With RPBE-D3//r2SCAN+rVV10, we obtain for acetylacetone (enol) adsorbed on bare monoclinic HfO2(001) (coverage 0.95 per nm², reacted: split into C5H7O2 (on Hf) and H (on O), 1 O-H bond opened) (remark: the surface is metastable, as it has a lower form; other products may be lower) a reactive adsorption energy from the gas (negative if exothermic) of -3.10 eV. Calculations on hydroxylated anatase TiO<sub>2</sub>(001) (4.7 terminal OH per nm²) with adsorbed Si<sub>2</sub>H<sub>6</sub> (coverage 0.78 per nm², reacted: split into SiH4 (unbound) and SiH2 (on O), 1 Si-Si and 1 Si-H bonds opened and 1 Si-H bond formed) with r2SCAN+rVV10 (remark: not checked against measurements; electrons probably enter the slab's conduction band, so it's sensitive to the cell and method; the real surface's reconstruction is left out; other products may be lower) yield a reactive adsorption energy from the gas (negative if exothermic) of -1.94 eV. Calculations on Co(CO)3(NO) adsorbed on Si(100)-(2×1), with one OH and one H on each dimer, and every OH on the same side of the row (coverage 0.85 per nm², reacted: CoC3HNO4 (with H from the surface, on Si)) with RPBE-D3//r2SCAN+rVV10 (remark: not checked against measurements; other products may be lower) yield a reactive adsorption energy from the gas (negative if exothermic) of -1.24 eV. Calculations on Hf(OEt)4 adsorbed on 4H-SiC(0001), with one OH on each top Si atom (coverage 0.56 per nm², reacted: HfC8H21O4 (with H from the surface, on O)) with rev-vdW-DF2//r2SCAN+rVV10 (remark: not checked against measurements; an idealized termination; counts from the monomer, though the vapour can be largely dimers; other products may be lower) yield a reactive adsorption energy from the gas (negative if exothermic) of -1.58 eV. With RPBE-D3//r2SCAN+rVV10, we obtain for a single S atom on β-phase Si<sub>3</sub>N<sub>4</sub>(0001) with surface densities of 6.0 nm⁻² NH<sub>2</sub> and 6.0 nm⁻² NH (coverage 0.67 per nm², reacted: NSH2 (with NH2 from the surface, on Si)) (remark: not checked against measurements; other products may be lower) a reactive adsorption energy from the gas (negative if exothermic) of -2.14 eV. Calculations on O<sub>2</sub> on trimethylsilylated α-cristobalite SiO<sub>2</sub>(101) (2.4 OSiMe3 and 2.4 OH per nm²) (coverage 0.61 per nm², reacted: CH3O2 (with CH3 from the surface, on Si)) with HSE06-D3//r2SCAN+rVV10 (remark: not checked against measurements; one of several forms of this termination; other products may be lower) yield a reactive adsorption energy from the gas (negative if exothermic) of -1.89 eV. Calculations on EtOH adsorbed on hydroxylated wurtzite ZnO(0001), with 5.6 bridging OH per nm² (coverage 0.92 per nm², reacted: split into C2H5O (on Zn) and H (on O), 1 O-H bond opened) with r2SCAN+rVV10 (remark: not checked against measurements; the slab has an unscreened polarization field; other products may be lower) yield a reactive adsorption energy from the gas (negative if exothermic) of -1.39 eV. With rev-vdW-DF2//r2SCAN+rVV10, we obtain for trifluoroacetylacetone (enol) adsorbed on hydroxylated monoclinic ZrO2(-111), with 4.5 bridging OH per nm² (coverage 0.75 per nm², reacted: split into C5H4O2F3 (on Zr) and H (on O), 1 O-H bond opened) (remark: not checked against measurements; other products may be lower) a reactive adsorption energy from the gas (negative if exothermic) of -1.51 eV. With vdW-DF2, we obtain for MeSH adsorbed on Mo(110), with half a layer of O in threefold hollows (2×1) (coverage 0.89 per nm², reacted: split into CH3S (on Mo) and H (on Mo), 1 S-H bond opened) (remark: not checked against measurements; other products may be lower) a reactive adsorption energy from the gas (negative if exothermic) of -1.37 eV. Calculations on InMe3 adsorbed on Si0.5Ge0.5(100), with OH on each dimer's Si and H on its Ge, on alternate sides of the row (coverage 0.82 per nm², reacted: split into InC2H6 (on Ge and O) and CH3 (on Si), 1 In-C bond opened) with RPBE-D3//r2SCAN+rVV10 (remark: not checked against measurements; one random arrangement of the alloy; other products may be lower) yield a reactive adsorption energy from the gas (negative if exothermic) of -1.15 eV. Calculations on adsorbed BCl<sub>3</sub> on bare Ti(0001) (coverage 0.84 per nm², reacted: split into B (on Ti) and 3 × Cl (on Ti), 3 B-Cl bonds opened) with rev-vdW-DF2 (remark: the same calculation in r2SCAN+rVV10 missed its lab check; the program warned about an electronic state; other products may be lower) yield a reactive adsorption energy from the gas (negative if exothermic) of -7.83 eV. With ωB97M-V//r2SCAN+rVV10, we obtain for BCl<sub>3</sub> on the bare p(2×2)-reconstructed Ge(100) surface with buckled dimers (coverage 0.78 per nm², reacted: split into BCl2 (on Ge) and Cl (on Ge), 1 B-Cl bond opened) (remark: the same calculation in r2SCAN+rVV10 missed its lab check; other products may be lower) a reactive adsorption energy from the gas (negative if exothermic) of -1.61 eV. Calculations on InMe3 adsorbed on W(110), with half a layer of O in threefold hollows (2×1) (coverage 0.88 per nm², reacted: split into InCH3 (on W) and 2 × CH3 (on W), 2 In-C bonds opened) with vdW-DF2 (remark: not checked against measurements; other products may be lower) yield a reactive adsorption energy from the gas (negative if exothermic) of -1.07 eV. With rev-vdW-DF2, we obtain for SiH(NMe2)3 adsorbed on bare Ir(111) (coverage 0.98 per nm², reacted: split into SiC6H18N3 (on Ir) and H (on Ir), 1 Si-H bond opened) (remark: the same calculation in r2SCAN+rVV10 missed its lab check; other products may be lower) a reactive adsorption energy from the gas (negative if exothermic) of -3.12 eV. Calculations on AlN(0001) with NH<sub>2</sub> on three of every four top Al atoms and NH<sub>3</sub> on the fourth, with adsorbed CF<sub>2</sub> (coverage 1.00 per nm², reacted: CHF2 (with H from the surface, on N)) with r2SCAN+rVV10 (remark: not checked against measurements; the slab has an unscreened polarization field; other products may be lower) yield a reactive adsorption energy from the gas (negative if exothermic) of -2.91 eV. With HSE06-D3//r2SCAN+rVV10, we obtain for InEt3 adsorbed on bare amorphous InGaZnO4 (coverage 0.86 per nm², reacted: split into InC4H10 (on O) and C2H5 (on In), 1 In-C bond opened) (remark: not checked against measurements; one small patch, and a learned potential made the glass; other products may be lower) a reactive adsorption energy from the gas (negative if exothermic) of -2.80 eV. Calculations on AsH<sub>3</sub> precursor or reactant on an unpassivated cubic TaN (100) surface, distorted (coverage 0.65 per nm², reacted: split into AsH2 (on Ta) and H (on Ta), 1 As-H bond opened) with RPBE (remark: the same calculation in r2SCAN+rVV10 missed its lab check; the thin slab distorts; the surface is metastable, as it has a lower form; other products may be lower) yield a reactive adsorption energy from the gas (negative if exothermic) of -1.35 eV. Calculations on adsorbed F<sub>2</sub> on amorphous Al<sub>2</sub>O<sub>3</sub> at an OH coverage of 7.2 groups per nm² (coverage 0.90 per nm², reacted: split into 2 × F (on Al), 1 F-F bond opened) with HSE06-D3//r2SCAN+rVV10 (remark: not checked against measurements; one small patch, and a learned potential made the glass; the surface is metastable, as it has a lower form; other products may be lower) yield a reactive adsorption energy from the gas (negative if exothermic) of -3.89 eV. With ωB97M-V//r2SCAN+rVV10, we obtain for HBr adsorbed on bare GaAs(110) (coverage 0.74 per nm², reacted: split into Br (on Ga) and H (on As), 1 Br-H bond opened) (remark: the same calculation in r2SCAN+rVV10 missed its lab check; other products may be lower) a reactive adsorption energy from the gas (negative if exothermic) of -1.23 eV. Calculations on H<sub>2</sub>O on the clean SrO-terminated tetragonal SrTiO<sub>3</sub>(001) surface (coverage 0.83 per nm², reacted: split into OH (on Sr) and H (on O), 1 O-H bond opened) with RPBE-D3//r2SCAN+rVV10 (remark: the real surface's reconstruction is left out; other products may be lower) yield a reactive adsorption energy from the gas (negative if exothermic) of -1.42 eV. Calculations on BCl<sub>3</sub>(ads) on bare β-phase Ga<sub>2</sub>O<sub>3</sub>(010) (coverage 0.73 per nm², reacted: split into BCl2 (on Ga and O) and Cl (on Ga), 1 B-Cl bond opened) with ωB97M-V//r2SCAN+rVV10 (remark: not checked against measurements; the surface is metastable, as it has a lower form; other products may be lower) yield a reactive adsorption energy from the gas (negative if exothermic) of -4.25 eV. Calculations on adsorbed Si<sub>2</sub>H<sub>6</sub> on bare Pt(111) (coverage 0.94 per nm², reacted: split into 2 × SiH (on Pt) and 4 × H (on Pt), 4 Si-H and 1 Si-Si bonds opened) with rev-vdW-DF2 (remark: the same calculation in r2SCAN+rVV10 missed its lab check) yield a reactive adsorption energy from the gas (negative if exothermic) of -5.61 eV. Calculations on HCOOH bound to hydroxylated bixbyite-phase Y<sub>2</sub>O<sub>3</sub>(111), areal density of bridging OH 3.1/nm² (coverage 0.52 per nm², reacted: split into CHO2 (on Y) and H (on O), 1 O-H bond opened) with RPBE-D3//r2SCAN+rVV10 (remark: not checked against measurements; other products may be lower) yield a reactive adsorption energy from the gas (negative if exothermic) of -2.27 eV.